transition-state theory on r2SCAN+rVV10 gives the etch step (*Si)(*SiH)2SiH + HF(g) + HF(g) → (*Si)(*SiH)2SiF + HF(g) + H2(g) (HF replacing H, with a second HF as the proton's relay) on H-covered Si(110) with one adatom bound to each topmost Si (1.25 nm² surface cell) (remark: this method missed its lab check on barriers) a log₁₀[k(25 °C)/s⁻¹] for reaction from the adsorbed complex of -8.3, a log₁₀[k(250 °C)/s⁻¹] for reaction from the adsorbed complex of 0.0 and a log₁₀[k(600 °C)/s⁻¹] for reaction from the adsorbed complex of 4.3.